## Y2Sc4Sn3O2 (I4/mmm), (101) face, t_film = 12.8 Å
DFT-HSE06 results
remark: doubtful: it includes the strain energy of another functional's geometry
surface energy γ: 1.14 J/m²

## WTiSiGe3 (C2), (100) surface, 6.3 Å film
PET-MAD-S 1.6 (machine-learned potential) results
surface energy γ: 1.58 J/m²

## PdNiSb (F-43m), (110) face, t_film = 10.4 Å
TM results
remark: doubtful: it includes the strain energy of another functional's geometry
surface energy γ: 1.43 J/m²

## CdGeN2 (Pna21), (010) surface, 13.7 Å film
DFT-HSE06 results
surface energy γ: 1.56 J/m²

## SrYAgSe3 (P21/m), (001) surface, 8.9 Å film
DFT-HSE06 results
remark: doubtful: it includes the strain energy of another functional's geometry
surface energy γ: 0.34 J/m²

## Ni3Sn-type UPt3, (0001) face, t_film = 9.9 Å
SevenNet-0 (machine-learned potential) results
surface energy γ: 0.71 J/m²

## HfTa4C5 (I4/mmm), (110) face, t_film = 8.9 Å
DFT-PBEsol results
surface energy γ: 1.75 J/m²

## CsCuSe (Cmcm), (100) surface, 5.4 Å film
mBEEF results
remark: doubtful: it includes the strain energy of another functional's geometry
surface energy γ: 0.22 J/m²

## Pt4Cu3Al (C2/m), (100) face, t_film = 3.9 Å
PET-OMat-S (machine-learned potential) results
surface energy γ: 1.73 J/m²

## FeCo2Ni2 (R-3m), (10-11) face, t_film = 6.4 Å
SevenNet-l3i5 (machine-learned potential) results
surface energy γ: 2.37 J/m²

## Ca2SiO4 (C2/c), (001) face, t_film = 8.9 Å
r2SCAN+rVV10 results
remark: doubtful: it includes the strain energy of another functional's geometry
surface energy γ: 0.93 J/m²

## VAu3 (P4/nmm), (100) surface, 7.8 Å film
DFT-HSE06 results
remark: doubtful: it includes the strain energy of another functional's geometry
surface energy γ: 1.19 J/m²

## PdAu6In2 (C2/m), (100) face, t_film = 8.9 Å
DFT-r2SCAN results
surface energy γ: 0.89 J/m²

## CaHgBr2 (R-3m), (11-20) face, t_film = 8.3 Å
r2SCAN+SOC results
remark: doubtful: it includes the strain energy of another functional's geometry
surface energy γ: 0.19 J/m²

## RhPd3As8 (R-3), (0001) face, t_film = 10.4 Å
DFT-r2SCAN results
remark: doubtful: the cells may differ in a second way, such as a distortion that only some of them made, so their differences needn't come from the stated change
surface energy γ: 1.25 J/m²

## Hf2ZnC (Cmcm), (001) face, t_film = 4.5 Å
DFT-PBEsol results
surface energy γ: 1.91 J/m²

## YNi2Cu (R-3m), (11-20) face, t_film = 6.1 Å
SOGGA results
remark: doubtful: it includes the strain energy of another functional's geometry
surface energy γ: 1.88 J/m²

## Pd4Au4Bi (I4/mmm), (110) face, t_film = 12.3 Å
vdW-DF-C09 results
remark: doubtful: it includes the strain energy of another functional's geometry
surface energy γ: 1.68 J/m²

## MnFe3PtPd (Pmm2), (110) face, t_film = 8.5 Å
PET-OMat-S (machine-learned potential) results
surface energy γ: 1.88 J/m²

## YPt2GaGe (P4/nmm), (100) face, t_film = 6.2 Å
r2SCAN+SOC results
remark: doubtful: it includes the strain energy of another functional's geometry
surface energy γ: 1.34 J/m²

## FrYO2 (P63/mmc), (11-20) face, t_film = 8.9 Å
DFT-PBEsol results
surface energy γ: 0.63 J/m²

## SnCoGe (F-43m), (110) surface, 14.5 Å film
MACE-MPA-0 (machine-learned potential) results
surface energy γ: 0.95 J/m²

## Hf4SiP (P4/mcc), (101) face, t_film = 4.0 Å
PET-OMAD-S (machine-learned potential) results
surface energy γ: 2.05 J/m²

## La2AgIn3 (P3m1), (11-20) face, t_film = 4.9 Å
DFT (LDA) results
remark: doubtful: it includes the strain energy of another functional's geometry
surface energy γ: 1.14 J/m²